Relaxed structures from a DFT study of Gd on Cd's site in Mg3CdTe4 (P-43m)

They can include metastable forms and reference structures, such as a clean host or a free molecule. Learned potentials proposed many of the starting structures, and made any amorphous part.

A periodic cell (Cd5GdMg18Te24, charge +1), relaxed in r2SCAN+rVV10:
48
Lattice="6.4584 -6.4584 6.4584 6.4584 -6.4584 -6.4584 6.4584 12.9167 0" pbc="T T T"
Gd 6.457 -6.452 -6.452
Te 8.169 -4.744 -4.754
Te 11.296 -1.619 -4.803
Te 8.077 1.621 -4.801
Te 11.205 4.745 -4.761
Mg 9.745 -6.469 -3.174
Mg 6.444 -3.164 -3.175
Mg 9.688 0.001 -3.225
Mg 12.929 3.17 -3.178
Mg 9.631 6.468 -3.179
Te 4.841 -4.84 -1.652
Te 14.533 4.839 -1.651
Te 11.297 -4.805 -1.611
Te 8.11 -1.618 -1.611
Te 14.547 -1.633 -1.632
Te 4.82 1.631 -1.633
Te 11.266 1.621 -1.612
Te 8.077 4.806 -1.617
Cd 6.458 -6.458 0.01
Cd 12.93 -6.45 -0.004
Mg 3.281 -3.275 0.013
Mg 16.081 -3.289 -0.028
Mg 9.693 -3.223 0.013
Cd 6.477 0.026 0
Cd 12.896 -0.022 0.002
Mg 9.679 3.224 0.01
Mg 3.29 3.288 -0.027
Mg 16.092 3.275 0.017
Cd 6.447 6.45 -0.007
Te 11.294 -8.102 1.613
Te 8.088 -4.823 1.633
Te 4.813 -1.609 1.612
Te 11.28 -1.64 1.649
Te 8.092 1.643 1.648
Te 14.556 1.613 1.616
Te 11.28 4.826 1.63
Te 8.076 8.107 1.61
Mg 9.733 -6.431 3.178
Mg 6.489 -3.166 3.175
Mg 12.907 -3.229 3.232
Mg 9.683 -0.001 3.221
Mg 6.461 3.229 3.231
Mg 12.875 3.168 3.177
Mg 9.629 6.428 3.175
Te 4.753 -4.751 4.738
Te 14.61 4.751 4.744
Te 8.097 -1.63 4.826
Te 11.272 1.626 4.825

A periodic cell (Cd5GdMg18Te24, charge -1), relaxed in r2SCAN+rVV10 with forces of up to 0.14 eV/Å left:
48
Lattice="6.4584 -6.4584 6.4584 6.4584 -6.4584 -6.4584 6.4584 12.9167 0" pbc="T T T"
Gd 6.737 -6.734 -6.154
Te 11.311 -1.63 -4.77
Te 8.025 1.558 -4.83
Te 8.111 -4.554 -4.698
Te 11.014 4.787 -4.708
Mg 9.302 -6.877 -3.582
Mg 13.366 3.642 -3.606
Mg 12.873 -3.331 -3.204
Mg 9.76 0.082 -3.202
Mg 9.649 6.59 -3.052
Mg 6.357 -3.149 -3.033
Te 11.137 -4.981 -1.802
Te 11.439 1.8 -1.813
Te 14.511 -1.715 -1.627
Te 8.166 -1.572 -1.621
Te 4.837 1.628 -1.616
Te 8.067 4.795 -1.633
Te 11.369 -11.368 -1.529
Te 8.068 -8.06 -1.385
Te 4.644 -4.617 -1.432
Cd 12.847 -6.43 -0.127
Mg 9.756 -3.278 -0.089
Cd 12.86 0.057 -0.142
Mg 9.78 3.212 -0.096
Cd 6.347 -6.3 0.025
Mg 16.055 -3.313 0.007
Cd 6.556 0.042 0.022
Mg 3.298 3.298 0.007
Cd 6.471 6.415 0.025
Mg 16.175 3.184 0.053
Mg 2.762 -2.729 0.542
Te 11.351 -8.105 1.61
Te 8.142 -4.773 1.624
Te 11.302 -1.627 1.56
Te 14.541 1.55 1.604
Te 8.181 1.695 1.624
Te 11.272 4.821 1.62
Te 5.054 -1.637 1.699
Te 8.154 7.891 1.705
Mg 9.766 -6.426 3.118
Mg 12.891 3.164 3.114
Mg 12.905 -3.22 3.191
Mg 9.734 0.002 3.188
Mg 6.537 -3.286 3.324
Mg 9.751 6.367 3.338
Te 8.143 -8.132 4.573
Te 8.165 -1.605 4.826
Te 11.31 1.632 4.848

A periodic cell (Cd5GdMg18Te24, charge -3), relaxed in r2SCAN+rVV10 with forces of up to 0.11 eV/Å left:
48
Lattice="6.4584 -6.4584 6.4584 6.4584 -6.4584 -6.4584 6.4584 12.9167 0" pbc="T T T"
Te 11.405 4.785 -4.908
Te 8.136 1.718 -4.775
Te 8.438 -4.784 -4.459
Mg 5.984 -3.569 -3.739
Mg 10.029 6.77 -3.534
Mg 9.681 -0.093 -3.291
Mg 13.002 3.253 -3.193
Mg 6.539 3.354 -3.194
Mg 9.871 -6.672 -3.051
Te 7.971 -1.693 -1.814
Te 8.261 5.017 -1.789
Te 14.488 -1.673 -1.667
Te 11.266 1.612 -1.712
Te 11.358 -4.793 -1.584
Te 5.041 1.745 -1.552
Te 4.846 -4.813 -1.481
Te 14.712 4.612 -1.491
Te 8.059 11.212 -1.442
Mg 2.731 2.848 -0.445
Mg 9.621 -3.153 -0.156
Cd 6.59 -6.552 -0.112
Mg 9.679 3.285 -0.13
Cd 6.428 6.338 -0.062
Gd 12.951 -12.309 0.021
Mg 16.155 -3.218 -0.015
Cd 6.514 -0.127 -0.004
Cd 12.842 -0.012 -0.02
Mg 3.33 -3.2 0.176
Cd 12.758 -6.401 0.286
Mg 10.311 -10.074 0.561
Te 8.108 -4.777 1.469
Te 8.113 1.707 1.546
Te 4.711 4.738 1.466
Te 11.207 -1.637 1.639
Te 14.435 1.636 1.611
Te 11.322 4.775 1.581
Te 8.001 8.049 1.569
Te 5.06 -1.746 1.788
Te 10.995 -7.717 1.971
Mg 6.365 3.24 3.113
Mg 9.573 6.337 3.059
Mg 9.662 0.11 3.198
Mg 12.959 3.265 3.277
Mg 6.916 -3.575 3.68
Mg 9.198 -5.898 3.796
Te 10.988 8.149 4.512
Te 11.293 1.658 4.809
Te 8.025 -1.3 4.911

A periodic cell (Cd5GdMg18Te24, charge -3, atomic moments summing to 0.8 μB), relaxed in r2SCAN+rVV10 with forces of up to 0.12 eV/Å left:
48
Lattice="6.4584 -6.4584 6.4584 6.4584 -6.4584 -6.4584 6.4584 12.9167 0" pbc="T T T"
Te 11.417 4.864 -4.865
Te 8.161 1.737 -4.77
Te 8.439 -4.866 -4.418
Mg 6.255 -3.333 -3.612
Mg 9.7 -0.062 -3.276
Mg 9.822 6.512 -3.316
Mg 13.024 3.251 -3.227
Mg 9.908 -6.722 -3.038
Te 7.988 -1.661 -1.782
Te 14.483 -1.717 -1.664
Te 11.315 1.613 -1.704
Te 8.139 4.93 -1.695
Te 4.863 -4.809 -1.629
Te 11.356 -4.818 -1.568
Te 4.968 1.759 -1.528
Te 14.711 4.608 -1.461
Te 8.055 11.184 -1.451
Mg 2.585 2.854 -0.407
Gd 12.984 -12.237 -0.051
Cd 6.59 -6.475 -0.132
Mg 9.628 -3.181 -0.135
Mg 9.708 3.251 -0.118
Mg 16.208 -3.176 0.013
Cd 6.43 -0.113 0.003
Cd 12.931 0.01 -0.012
Cd 6.318 6.372 -0.023
Mg 3.339 -3.245 0.108
Cd 12.841 -6.422 0.246
Mg 10.226 -9.874 0.327
Te 8.087 -4.754 1.507
Te 8.085 1.708 1.518
Te 4.654 4.718 1.493
Te 11.36 4.778 1.538
Te 8.013 8.022 1.539
Te 11.234 -1.608 1.602
Te 14.578 1.622 1.617
Te 5.044 -1.802 1.766
Te 11.057 -7.747 1.935
Mg 9.544 6.264 3.034
Mg 9.692 0.159 3.149
Mg 6.343 3.22 3.117
Mg 12.931 -3.157 3.238
Mg 13.017 3.257 3.228
Mg 6.91 -3.602 3.835
Mg 9.132 -5.894 3.851
Te 10.93 8.093 4.471
Te 8.085 -1.253 4.845
Te 11.304 1.709 4.776

A periodic cell (Cd5GdMg18Te24, charge -2, atomic moments summing to 0.5 μB), relaxed in r2SCAN+rVV10:
48
Lattice="6.4584 -6.4584 6.4584 6.4584 -6.4584 -6.4584 6.4584 12.9167 0" pbc="T T T"
Te 11.322 -1.628 -4.758
Te 8.033 1.547 -4.826
Te 10.979 4.804 -4.66
Te 8.098 -4.505 -4.642
Mg 9.264 -6.89 -3.712
Mg 13.37 3.673 -3.711
Mg 12.88 -3.332 -3.189
Mg 9.764 0.082 -3.191
Mg 6.345 -3.126 -3.032
Mg 9.637 6.593 -3.049
Te 11.13 -4.985 -1.817
Te 11.45 1.792 -1.811
Te 14.525 -1.739 -1.605
Te 8.16 -1.553 -1.602
Te 4.84 1.622 -1.588
Te 8.056 4.79 -1.613
Te 17.849 1.518 -1.496
Te 8.087 -8.069 -1.437
Te 4.652 -4.624 -1.428
Cd 12.839 -6.42 -0.139
Mg 9.752 -3.284 -0.097
Cd 12.856 0.045 -0.138
Mg 9.786 3.204 -0.096
Cd 6.371 -6.327 -0.013
Mg 16.176 3.178 0.04
Mg 16.092 -3.299 0.053
Cd 6.548 0.03 0.066
Mg 3.283 3.279 0.051
Cd 6.491 6.43 0.056
Gd 0.354 -0.327 0.333
Mg 2.703 -2.656 0.555
Te 11.339 -8.09 1.599
Te 8.143 -4.788 1.616
Te 11.302 -1.647 1.574
Te 14.533 1.552 1.598
Te 8.196 1.688 1.645
Te 11.279 4.819 1.611
Te 5.083 -1.683 1.718
Te 8.199 7.874 1.722
Mg 9.764 -6.429 3.131
Mg 12.898 3.168 3.112
Mg 12.911 -3.24 3.207
Mg 9.746 -0.01 3.214
Mg 6.545 -3.318 3.353
Mg 9.768 6.35 3.366
Te 8.17 -8.168 4.533
Te 8.177 -1.618 4.846
Te 11.323 1.634 4.863

A periodic cell (Cd5GdMg18Te24, atomic moments summing to 0.4 μB), relaxed in r2SCAN+rVV10:
48
Lattice="6.4584 -6.4584 6.4584 6.4584 -6.4584 -6.4584 6.4584 12.9167 0" pbc="T T T"
Te 11.303 -1.617 -4.784
Te 8.048 1.591 -4.815
Te 8.152 -4.594 -4.7
Te 11.065 4.759 -4.701
Mg 9.614 -6.539 -3.308
Mg 13.025 3.322 -3.308
Mg 12.908 -3.259 -3.217
Mg 9.718 0.044 -3.214
Mg 6.373 -3.139 -3.094
Mg 9.625 6.562 -3.102
Te 11.237 -4.865 -1.683
Te 11.343 1.699 -1.685
Te 8.085 -8.063 -1.569
Te 14.548 -1.657 -1.646
Te 8.13 -1.587 -1.618
Te 4.835 1.629 -1.615
Te 8.068 4.816 -1.619
Te 11.389 -11.378 -1.524
Te 4.72 -4.699 -1.504
Cd 12.903 -6.457 -0.061
Cd 12.892 -0.01 -0.057
Cd 6.424 -6.385 0.004
Mg 16.062 -3.299 -0.015
Mg 9.717 -3.225 -0.03
Cd 6.519 0.033 0.029
Mg 9.719 3.237 -0.031
Mg 16.158 3.206 -0.011
Mg 3.294 3.311 -0.02
Cd 6.465 6.448 0.026
Mg 3.049 -3.017 0.168
Gd 0.274 -0.264 0.258
Te 11.314 -8.108 1.59
Te 8.103 -4.772 1.617
Te 11.295 -1.634 1.619
Te 14.554 1.59 1.587
Te 8.14 1.677 1.646
Te 11.263 4.852 1.615
Te 4.908 -1.615 1.667
Te 8.115 8.037 1.671
Mg 9.77 -6.392 3.108
Mg 12.86 3.16 3.104
Mg 12.911 -3.226 3.223
Mg 9.711 0.006 3.213
Mg 6.467 -3.259 3.273
Mg 9.726 6.452 3.283
Te 8.169 -8.159 4.547
Te 8.12 -1.625 4.804
Te 11.297 1.636 4.838

A periodic cell (Cd5GdMg18Te24, atomic moments summing to 0.4 μB), relaxed in r2SCAN+rVV10:
48
Lattice="6.4584 -6.4584 6.4584 6.4584 -6.4584 -6.4584 6.4584 12.9167 0" pbc="T T T"
Te 11.305 -1.6 -4.809
Te 8.058 1.597 -4.784
Te 8.294 -4.769 -4.717
Te 11.164 4.597 -4.701
Mg 6.315 -3.35 -3.339
Mg 9.74 6.558 -3.284
Mg 9.643 -0.051 -3.197
Mg 6.47 3.258 -3.217
Mg 9.746 -6.536 -3.115
Mg 12.944 3.145 -3.104
Te 8.012 -1.716 -1.694
Te 8.117 4.872 -1.667
Te 11.305 -4.815 -1.608
Te 14.532 -1.616 -1.617
Te 11.234 1.575 -1.595
Te 4.833 1.652 -1.646
Te 14.58 4.761 -1.55
Te 11.248 8.1 -1.548
Cd 6.489 -0.001 -0.059
Cd 6.432 6.449 -0.053
Cd 12.891 -6.469 0.027
Mg 16.045 -3.327 -0.028
Mg 3.178 -3.166 0.003
Mg 9.651 -3.224 -0.034
Cd 12.867 -0.027 0.05
Mg 9.657 3.237 -0.021
Mg 3.305 3.284 -0.022
Cd 12.918 6.434 0.012
Mg 16.23 3.103 0.119
Gd 19.044 0.28 0.282
Te 8.099 -4.833 1.619
Te 4.819 -1.586 1.596
Te 8.073 1.64 1.618
Te 11.261 4.802 1.622
Te 8.019 8.125 1.585
Te 11.221 -8.038 1.668
Te 11.234 -1.671 1.651
Te 14.458 1.649 1.68
Mg 6.495 -3.163 3.122
Mg 9.576 6.419 3.098
Mg 9.655 -0.003 3.21
Mg 6.456 3.228 3.229
Mg 9.636 -6.439 3.286
Mg 12.893 3.289 3.291
Te 11.163 8.179 4.569
Te 8.072 -1.639 4.838
Te 11.241 1.63 4.801
Te 7.975 -7.969 4.936

A periodic cell (Cd11GdMg36Te48, charge +1), relaxed in r2SCAN+rVV10:
96
Lattice="6.4584 12.9167 6.4584 6.4584 6.4584 -12.9167 -6.4584 12.9167 -6.4584" pbc="T T T"
Mg 0.027 16.082 -16.085
Te 1.629 17.745 -14.549
Mg 3.167 9.748 -12.898
Cd 0.008 12.924 -12.915
Mg 3.235 16.142 -12.913
Cd 0.005 19.382 -12.899
Mg 3.23 22.605 -12.906
Te 4.828 11.283 -11.294
Te 1.636 14.551 -11.284
Te -1.635 17.74 -11.287
Te 4.822 17.741 -11.286
Te 1.639 21.012 -11.279
Te 4.821 24.202 -11.284
Mg -3.166 12.941 -9.757
Mg 0.01 9.69 -9.694
Mg 3.226 12.921 -9.687
Mg 6.447 16.138 -9.699
Mg 0.008 16.153 -9.697
Mg 3.227 19.37 -9.693
Mg 6.443 22.602 -9.697
Mg 3.222 25.818 -9.689
Mg 3.166 6.483 -9.628
Mg 6.432 9.754 -9.625
Te 4.828 8.087 -8.094
Te 1.637 11.279 -8.101
Te 8.107 11.303 -8.072
Te -1.63 14.546 -8.096
Te 4.82 14.553 -8.1
Te 1.637 17.736 -8.098
Te 8.085 17.743 -8.094
Te 4.821 21.006 -8.106
Te 1.632 24.191 -8.1
Te 8.073 24.212 -8.118
Te 4.803 27.449 -8.081
Mg 3.232 3.233 -6.456
Cd 0.007 6.469 -6.46
Mg 3.226 9.694 -6.456
Cd 0.024 12.922 -6.461
Cd 6.436 12.919 -6.457
Mg 3.228 16.145 -6.464
Mg 9.618 16.079 -6.489
Mg -3.16 16.212 -6.49
Cd 0.007 19.378 -6.485
Cd 6.435 19.373 -6.467
Mg 3.23 22.597 -6.481
Mg -3.165 9.627 -6.44
Te 4.839 24.18 -4.851
Te 1.638 8.093 -4.828
Te -1.628 11.287 -4.836
Te 4.822 11.278 -4.827
Te 8.073 14.532 -4.808
Te -4.747 14.63 -4.752
Te 1.641 14.555 -4.825
Te 4.824 17.736 -4.832
Te 11.205 17.663 -4.752
Te -1.609 17.763 -4.814
Te 1.656 20.991 -4.847
Te 8.092 20.999 -4.838
Mg 0.027 3.291 -3.301
Mg -0.027 22.54 -3.303
Mg -3.227 6.464 -3.233
Mg 3.237 6.465 -3.238
Mg 0.007 9.684 -3.231
Mg 6.456 9.686 -3.236
Mg -3.163 12.89 -3.168
Mg 3.228 12.912 -3.237
Mg 0.014 16.147 -3.233
Mg 6.44 16.14 -3.234
Mg 3.233 19.36 -3.241
Te 4.84 20.994 -1.664
Te 1.706 24.126 -1.714
Te 1.629 4.827 -1.636
Te -1.641 8.099 -1.646
Te 4.823 8.096 -1.642
Te 1.634 11.282 -1.642
Te 4.815 14.548 -1.643
Te -1.619 14.572 -1.623
Te 1.637 17.744 -1.642
Te 8.071 17.721 -1.625
Te -1.63 21.01 -1.635
Cd -0.001 6.479 -0.006
Mg 3.221 9.68 -0.016
Cd -0.001 12.904 -0.005
Cd 6.456 12.914 -0.031
Mg 3.224 16.144 -0.019
Cd -0.002 19.355 -0.006
Te 1.638 8.095 1.634
Te 4.828 11.283 1.619
Te 8.086 14.541 1.623
Te 1.618 14.569 1.614
Te 4.806 17.757 1.608
Te 1.629 21.01 1.623
Mg 3.226 6.461 3.222
Mg 3.165 12.886 3.159
Te 4.751 14.624 4.743
Gd 6.458 12.915 6.453

A periodic cell (Cd11GdMg36Te48, atomic moments summing to 0.4 μB), relaxed in r2SCAN+rVV10:
96
Lattice="6.4584 12.9167 6.4584 6.4584 6.4584 -12.9167 -6.4584 12.9167 -6.4584" pbc="T T T"
Te 1.691 21.239 -17.627
Mg 0.09 16.222 -16.228
Mg 3.241 12.886 -16.126
Te 4.777 20.974 -14.584
Te 4.813 14.553 -14.539
Te 1.621 17.762 -14.496
Te 4.82 27.486 -14.547
Cd 6.451 12.916 -12.899
Mg 3.231 16.152 -12.894
Cd 0.003 19.388 -12.862
Cd 6.435 19.405 -12.924
Mg 3.241 22.587 -12.923
Cd 6.449 25.814 -12.922
Te 4.796 11.294 -11.269
Te 1.626 14.557 -11.279
Te 8.089 14.555 -11.268
Te -1.652 17.74 -11.271
Te 4.826 17.751 -11.275
Te 1.641 21.032 -11.257
Te 8.093 21.011 -11.271
Te 4.816 24.191 -11.284
Te 8.087 27.395 -11.273
Mg -3.153 12.974 -9.819
Mg 3.206 12.935 -9.673
Mg 9.676 12.918 -9.677
Mg 0.002 16.157 -9.694
Mg 6.447 16.156 -9.681
Mg 3.234 19.381 -9.682
Mg 9.698 19.391 -9.666
Mg 6.465 22.612 -9.689
Mg 3.263 25.858 -9.678
Mg 3.119 6.534 -9.581
Mg 6.387 9.794 -9.574
Te 1.621 11.291 -8.091
Te -1.646 14.562 -8.095
Te 4.807 14.57 -8.079
Te 1.64 17.736 -8.102
Te 8.076 17.762 -8.088
Te 4.831 21.015 -8.096
Te 1.653 24.224 -8.092
Te 8.121 24.164 -8.083
Te 4.875 27.521 -8.134
Te 4.801 8.116 -8.034
Te 8.091 11.329 -8.031
Te 11.368 20.914 -7.995
Cd 0.022 12.957 -6.46
Mg 9.597 16.096 -6.479
Mg -3.178 16.231 -6.481
Cd 0.01 19.376 -6.484
Mg 3.237 22.614 -6.471
Cd 6.481 25.862 -6.513
Mg 3.182 9.723 -6.406
Cd 6.424 12.942 -6.422
Mg 3.233 16.18 -6.433
Cd 6.448 19.389 -6.431
Mg 9.7 22.568 -6.444
Mg -3.407 9.871 -6.315
Gd -6.179 12.63 -6.198
Te 1.66 20.981 -4.859
Te 4.87 24.21 -4.883
Te 1.615 8.091 -4.799
Te -1.566 11.311 -4.82
Te 4.804 11.299 -4.791
Te 8.06 14.545 -4.783
Te 1.636 14.587 -4.813
Te -1.606 17.779 -4.809
Te 4.811 17.78 -4.788
Te 8.053 21.044 -4.789
Te 11.055 17.682 -4.706
Mg -0.054 22.534 -3.355
Mg -3.301 12.842 -3.305
Mg 3.218 6.462 -3.227
Mg 0.005 9.689 -3.201
Mg 6.462 9.71 -3.214
Mg 3.209 12.941 -3.211
Mg -0.024 16.134 -3.204
Mg 6.444 16.179 -3.211
Mg 3.239 19.421 -3.165
Mg 6.391 22.609 -3.176
Te 1.708 24.133 -1.916
Te 1.615 4.829 -1.637
Te 4.817 8.101 -1.637
Te 1.625 11.298 -1.621
Te 4.811 14.576 -1.631
Te 1.626 17.733 -1.637
Te 8.022 17.778 -1.576
Te 4.722 21.109 -1.534
Mg 3.208 9.689 -0.007
Cd 6.459 12.931 -0.019
Mg 3.216 16.157 0.017
Mg 9.703 16.168 -0.044
Cd 6.37 19.434 0.02
Te 4.8 11.303 1.609
Te 8.096 14.585 1.595
Te 4.826 17.713 1.664
Mg 6.449 16.111 3.25

A periodic cell (Cd5GdMg18Te24, atomic moments summing to 0.5 μB), relaxed in r2SCAN+rVV10:
48
Lattice="6.4584 -6.4584 6.4584 6.4584 -6.4584 -6.4584 6.4584 12.9167 0" pbc="T T T"
Te 11.289 -1.619 -4.811
Te 8.082 1.618 -4.807
Te 11.213 4.767 -4.751
Te 8.214 -4.713 -4.699
Mg 9.736 -6.479 -3.167
Mg 6.444 -3.187 -3.178
Mg 12.914 -3.229 -3.225
Mg 9.691 0.003 -3.221
Mg 6.453 3.228 -3.226
Mg 12.9 3.197 -3.209
Mg 9.637 6.444 -3.212
Te 11.306 -4.818 -1.602
Te 14.555 -1.652 -1.637
Te 8.095 -1.609 -1.612
Te 4.807 1.635 -1.647
Te 11.282 1.61 -1.608
Te 8.066 4.812 -1.614
Te 14.536 4.82 -1.636
Te 11.288 8.063 -1.645
Cd 12.94 -6.465 0.001
Mg 9.685 -3.222 0.002
Mg 16.117 -3.247 0.012
Gd 0.103 -0.01 0
Cd 6.464 0.036 -0.003
Cd 12.907 -0.044 -0.005
Mg 9.687 3.227 -0.003
Mg 16.119 3.214 -0.02
Mg 3.264 3.277 -0.017
Cd 12.917 6.447 0.003
Cd 6.439 6.463 -0.011
Mg 9.715 9.646 0.002
Te 11.302 -8.123 1.59
Te 8.085 -4.815 1.621
Te 4.813 -1.604 1.599
Te 8.093 1.645 1.643
Te 14.547 1.599 1.601
Te 11.265 4.833 1.631
Te 8.063 8.104 1.606
Te 11.27 -1.645 1.65
Mg 9.734 -6.447 3.149
Mg 6.444 -3.196 3.19
Mg 9.682 0.004 3.225
Mg 12.886 3.171 3.162
Mg 9.63 6.463 3.201
Te 14.663 4.708 4.672
Te 11.225 8.136 4.732
Te 8.091 -1.635 4.811
Te 11.262 1.641 4.822

A periodic cell (Cd5GdMg18Te24, charge +1), relaxed in HSE06:
48
Lattice="6.4584 -6.4584 6.4584 6.4584 -6.4584 -6.4584 6.4584 12.9167 0" pbc="T T T"
Gd 6.457 -6.452 -6.452
Te 8.169 -4.744 -4.754
Te 11.296 -1.619 -4.803
Te 8.077 1.621 -4.801
Te 11.205 4.745 -4.761
Mg 9.745 -6.469 -3.174
Mg 6.444 -3.164 -3.175
Mg 9.688 0.001 -3.225
Mg 12.929 3.17 -3.178
Mg 9.631 6.468 -3.179
Te 4.841 -4.84 -1.652
Te 14.533 4.839 -1.651
Te 11.297 -4.805 -1.611
Te 8.11 -1.618 -1.611
Te 14.547 -1.633 -1.632
Te 4.82 1.631 -1.633
Te 11.266 1.621 -1.612
Te 8.077 4.806 -1.617
Cd 6.458 -6.458 0.01
Cd 12.93 -6.45 -0.004
Mg 3.281 -3.275 0.013
Mg 16.081 -3.289 -0.028
Mg 9.693 -3.223 0.013
Cd 6.477 0.026 0
Cd 12.896 -0.022 0.002
Mg 9.679 3.224 0.01
Mg 3.29 3.288 -0.027
Mg 16.092 3.275 0.017
Cd 6.447 6.45 -0.007
Te 11.294 -8.102 1.613
Te 8.088 -4.823 1.633
Te 4.813 -1.609 1.612
Te 11.28 -1.64 1.649
Te 8.092 1.643 1.648
Te 14.556 1.613 1.616
Te 11.28 4.826 1.63
Te 8.076 8.107 1.61
Mg 9.733 -6.431 3.178
Mg 6.489 -3.166 3.175
Mg 12.907 -3.229 3.232
Mg 9.683 -0.001 3.221
Mg 6.461 3.229 3.231
Mg 12.875 3.168 3.177
Mg 9.629 6.428 3.175
Te 4.753 -4.751 4.738
Te 14.61 4.751 4.744
Te 8.097 -1.63 4.826
Te 11.272 1.626 4.825

A periodic cell (Cd5GdMg18Te24, net moment 1 μB), relaxed in HSE06:
48
Lattice="6.4584 -6.4584 6.4584 6.4584 -6.4584 -6.4584 6.4584 12.9167 0" pbc="T T T"
Te 11.304 -1.608 -4.79
Te 8.051 1.595 -4.818
Te 8.159 -4.589 -4.692
Te 11.059 4.752 -4.691
Mg 9.615 -6.536 -3.306
Mg 13.018 3.319 -3.303
Mg 12.907 -3.257 -3.223
Mg 9.715 0.045 -3.215
Mg 6.377 -3.135 -3.096
Mg 9.621 6.558 -3.105
Te 11.248 -4.866 -1.678
Te 11.34 1.69 -1.674
Te 8.087 -8.065 -1.569
Te 14.544 -1.657 -1.645
Te 8.123 -1.578 -1.61
Te 4.831 1.629 -1.616
Te 8.061 4.819 -1.616
Te 11.372 -11.364 -1.545
Te 4.731 -4.711 -1.511
Cd 12.909 -6.456 -0.058
Cd 12.894 -0.011 -0.055
Cd 6.426 -6.393 0.001
Mg 16.065 -3.294 -0.015
Mg 9.714 -3.225 -0.032
Cd 6.512 0.034 0.032
Mg 9.714 3.238 -0.033
Mg 16.157 3.208 -0.006
Mg 3.292 3.312 -0.018
Cd 6.468 6.453 0.027
Mg 3.05 -3.018 0.166
Gd 0.285 -0.281 0.269
Te 11.316 -8.1 1.588
Te 8.101 -4.78 1.612
Te 11.293 -1.632 1.617
Te 14.548 1.59 1.586
Te 8.138 1.67 1.642
Te 11.268 4.848 1.61
Te 4.911 -1.615 1.669
Te 8.114 8.038 1.673
Mg 9.767 -6.394 3.108
Mg 12.862 3.163 3.105
Mg 12.91 -3.226 3.223
Mg 9.713 0.008 3.215
Mg 6.475 -3.255 3.27
Mg 9.723 6.444 3.276
Te 8.175 -8.165 4.541
Te 8.122 -1.62 4.807
Te 11.301 1.638 4.84

A periodic cell (Cd5GdMg18Te24, charge -1), relaxed in HSE06 with forces of up to 0.17 eV/Å left:
48
Lattice="6.4584 -6.4584 6.4584 6.4584 -6.4584 -6.4584 6.4584 12.9167 0" pbc="T T T"
Gd 6.741 -6.742 -6.125
Te 11.31 -1.627 -4.768
Te 8.029 1.558 -4.826
Te 8.125 -4.537 -4.693
Te 11 4.771 -4.697
Mg 9.293 -6.872 -3.593
Mg 13.365 3.651 -3.612
Mg 12.871 -3.328 -3.198
Mg 9.762 0.085 -3.194
Mg 6.357 -3.151 -3.03
Mg 9.65 6.588 -3.049
Te 11.136 -4.979 -1.802
Te 11.441 1.801 -1.81
Te 14.51 -1.706 -1.626
Te 8.164 -1.576 -1.622
Te 4.842 1.629 -1.615
Te 8.07 4.794 -1.629
Te 11.372 -11.37 -1.524
Te 8.076 -8.062 -1.392
Te 4.645 -4.62 -1.432
Cd 12.845 -6.424 -0.124
Mg 9.76 -3.277 -0.09
Cd 12.852 0.054 -0.135
Mg 9.779 3.205 -0.093
Cd 6.351 -6.307 0.017
Mg 16.051 -3.316 0.003
Cd 6.557 0.043 0.021
Mg 3.302 3.306 0.002
Cd 6.469 6.415 0.023
Mg 16.177 3.183 0.058
Mg 2.758 -2.724 0.538
Te 11.355 -8.105 1.611
Te 8.136 -4.773 1.618
Te 11.303 -1.629 1.569
Te 14.544 1.545 1.605
Te 8.174 1.693 1.631
Te 11.271 4.823 1.616
Te 5.05 -1.631 1.692
Te 8.148 7.897 1.698
Mg 9.775 -6.415 3.109
Mg 12.885 3.156 3.106
Mg 12.908 -3.223 3.193
Mg 9.731 -0.001 3.191
Mg 6.532 -3.283 3.319
Mg 9.746 6.371 3.333
Te 8.167 -8.153 4.548
Te 8.155 -1.603 4.829
Te 11.308 1.629 4.847

A periodic cell (Cd5GdMg18Te24, net moment 1 μB), relaxed in HSE06:
48
Lattice="6.4584 -6.4584 6.4584 6.4584 -6.4584 -6.4584 6.4584 12.9167 0" pbc="T T T"
Gd 6.464 -6.446 -6.456
Te 11.291 -1.616 -4.804
Te 8.082 1.619 -4.802
Te 8.193 -4.732 -4.716
Te 11.184 4.745 -4.726
Mg 9.734 -6.452 -3.182
Mg 6.466 -3.183 -3.191
Mg 12.913 -3.227 -3.221
Mg 9.687 0.001 -3.217
Mg 6.455 3.228 -3.221
Mg 12.901 3.19 -3.197
Mg 9.638 6.454 -3.188
Te 4.836 -4.834 -1.646
Te 11.31 -4.815 -1.597
Te 8.099 -1.607 -1.601
Te 14.561 -1.647 -1.639
Te 4.809 1.645 -1.639
Te 11.276 1.609 -1.602
Te 8.065 4.815 -1.602
Te 14.535 4.833 -1.648
Cd 6.457 -6.459 0.002
Cd 12.941 -6.471 0
Mg 16.113 -3.262 0.003
Mg 3.254 -3.247 -0.011
Mg 9.686 -3.228 0.009
Cd 6.458 0.038 0.002
Cd 12.916 -0.036 0.002
Mg 9.687 3.228 0.007
Mg 16.116 3.247 -0.012
Mg 3.26 3.266 0.002
Cd 6.434 6.469 -0.004
Te 11.302 -8.114 1.604
Te 8.09 -4.822 1.634
Te 4.809 -1.602 1.607
Te 11.279 -1.645 1.649
Te 8.092 1.65 1.649
Te 14.557 1.61 1.61
Te 11.277 4.827 1.633
Te 8.064 8.118 1.602
Mg 9.729 -6.459 3.181
Mg 6.454 -3.183 3.187
Mg 9.684 0 3.223
Mg 12.908 3.186 3.187
Mg 9.635 6.462 3.182
Te 8.174 -8.174 4.705
Te 11.197 8.171 4.707
Te 8.104 -1.642 4.815
Te 11.265 1.64 4.817
